Relaxed structures from a DFT study of a free-standing (010) film of 6 cation layers cut from antipolar orthorhombic (Pbca) Hf0.5Zr0.5O2; indexed on a 10.0 × 5.2 × 5.1 Å cell, Hf and Zr in alternate planes, with 2 × (O replaced by 2 F) on each face per 51 Å² cell

They can include metastable forms, forms that only their symmetry keeps from distorting, and reference structures, such as a clean host or a free molecule. Many lattices were held, and may come from another functional. Learned potentials proposed many of the starting structures, and made any amorphous part.

A film (8 F, 12 Hf, 44 O and 12 Zr atoms), relaxed in r2SCAN+rVV10:
76
Lattice="5.0634 0 0 0 10.0227 0 0 0 29.4" pbc="T T F"
F 5.007 0.294 6.982
F 0.046 4.682 6.999
F 2.549 5.306 6.981
F 2.446 9.693 6.999
O 2.252 2.54 7.337
O 0.241 7.552 7.337
Zr 3.615 3.749 8.061
Zr 3.942 8.761 8.061
Hf 1.325 1.11 8.285
Hf 1.168 6.121 8.286
O 4.624 2.147 8.819
O 2.933 7.158 8.819
O 2.476 4.74 9.514
O 5.009 4.826 9.455
O 0.019 9.751 9.513
O 2.549 9.838 9.455
O 1.962 2.158 10.058
O 0.532 7.169 10.059
Zr 3.806 1.151 10.578
Zr 3.752 6.162 10.578
Hf 1.189 3.841 10.949
Hf 1.305 8.852 10.948
O 4.4 2.921 11.422
O 3.158 7.932 11.422
O 0.042 0.228 12.008
O 2.452 5.239 12.008
O 2.556 0.241 12.16
O 5.002 5.252 12.16
O 1.842 2.898 12.713
O 0.653 7.909 12.712
Zr 3.742 3.848 13.211
Zr 3.816 8.859 13.21
Hf 1.245 1.149 13.572
Hf 1.251 6.16 13.572
O 4.407 2.089 14.025
O 3.153 7.1 14.025
O 5.049 4.779 14.655
O 2.511 9.79 14.655
O 2.499 4.782 14.754
O 5.061 9.793 14.754
O 1.863 2.117 15.337
O 0.635 7.129 15.337
Zr 3.782 1.155 15.826
Zr 3.781 6.166 15.826
Hf 1.211 3.86 16.185
Hf 1.289 8.871 16.185
O 4.39 2.922 16.651
O 3.173 7.933 16.651
O 0.047 0.245 17.252
O 2.453 5.256 17.252
O 2.561 0.222 17.397
O 5.003 5.233 17.398
O 1.862 2.894 17.942
O 0.639 7.905 17.942
Zr 3.726 3.821 18.449
Zr 3.839 8.832 18.448
Hf 1.279 1.14 18.816
Hf 1.223 6.151 18.816
O 4.513 2.13 19.307
O 3.053 7.141 19.307
O 5.029 4.724 19.884
O 2.538 9.736 19.884
O 2.462 4.834 19.964
O 0.041 9.845 19.964
O 2.093 2.16 20.542
O 0.411 7.171 20.542
Zr 3.861 1.122 21.131
Zr 3.705 6.134 21.131
Hf 1.112 3.769 21.313
Hf 1.391 8.78 21.313
O 4.823 2.522 22.049
O 2.744 7.534 22.049
F 2.431 0.262 22.409
F 2.594 4.585 22.419
F 0.073 5.274 22.41
F 4.973 9.596 22.419
